Simulation summary

According to r2SCAN+rVV10, orthorhombic InSn<sub>4</sub>Te<sub>5</sub> (Immm, orthorhombic) has a plasma frequency of 2.79 eV, a rms Fermi velocity of 6.11 ×10⁵ m/s, a resistivity times mean free path of 42.8 ×10⁻¹⁶ Ω m², a lowest plasma frequency of 2.66 eV, a highest plasma frequency of 2.91 eV and a resistivity times mean free path along best axis of 40.8 ×10⁻¹⁶ Ω m². At the r2SCAN+U level, monoclinic RaMnOsO<sub>6</sub> (C2, monoclinic) shows a hole mass (along a) of 2.5 m_e and a hole mass (along b) of 23 m_e. According to r2SCAN+rVV10, rhombohedral Tl<sub>3</sub>Ce<sub>3</sub>NpSe<sub>8</sub> (R-3m, rhombohedral) has a sizes of spin moments (with spin-orbit coupling, Ce) of 0.97 μB, a sizes of spin moments (with spin-orbit coupling, Np) of 2.95 μB and a net spin moment (with spin-orbit coupling) of 5.85 μB per formula unit. At the r2SCAN+rVV10 level, La2SeS (P4/mmm) shows a computed band gap of 0.00 eV. According to r2SCAN, tetragonal ordered Ta<sub>2</sub>Ge<sub>0.5</sub>Si<sub>0.5</sub> (P4/mcc, tetragonal) has an elastic constant (C11) of 341 GPa, an elastic constant (C12) of 170 GPa, an elastic constant (C13) of 160 GPa, an elastic constant (C33) of 330 GPa, an elastic constant (C44) of 135 GPa and an elastic constant (C66) of 128 GPa. According to r2SCAN, Tl2Ba2CaCu2O8 (I4/mmm) has a largest spin moment within a sphere of 0.44 μB. At the r2SCAN level, orthorhombic Y<sub>3</sub>Pt<sub>4</sub>In<sub>4</sub> (Immm, orthorhombic) shows a plasma frequency of 3.78 eV, a rms Fermi velocity of 4.67 ×10⁵ m/s, a resistivity times mean free path of 18.1 ×10⁻¹⁶ Ω m², a lowest plasma frequency of 2.86 eV, a highest plasma frequency of 4.77 eV and a resistivity times mean free path along best axis of 11.1 ×10⁻¹⁶ Ω m². According to r2SCAN, La2CuGe3 (P-6m2) has a wavelength (dip in reflectance) of 730 nm and a reflectance (dip in reflectance) of 51 %. According to r2SCAN+rVV10, SrCeCuTe3 (No. 63) has a sizes of spin moments (with spin-orbit coupling, Ce) of 1.04 μB. At the r2SCAN+rVV10 shifted to the HSE06 gap level, RbTlPaCl6 (P-31c) shows an onset of direct absorption at 1 per μm of 4.69 eV, a computed onset above band gap of 1.35 eV, an onset of direct absorption at 10 per μm of 6.17 eV, a direct absorption at 589 nm of 0.00 per μm and an efficiency of an ideal solar cell 0.5 μm thick by direct absorption of 0.2 %. At the r2SCAN+rVV10 shifted to the HSE06 gap level, trigonal KLiNpBr<sub>6</sub> (P-31c, trigonal) shows a refractive index at 589 nm (across c) of 1.85 and a refractive index at 589 nm (along c) of 1.83. According to r2SCAN, La2Fe2Si2N (C2/m) has a states at the Fermi level per eV per atom of its element (La 5d) of 0.41, a states at the Fermi level per eV per atom of its element (La 4f) of 0.064, a states at the Fermi level per eV per atom of its element (Fe 3d) of 0.55, a states at the Fermi level per eV per atom of its element (Si 3p) of 0.17 and a states at the Fermi level per eV per atom of its element (N 2p) of 0.076.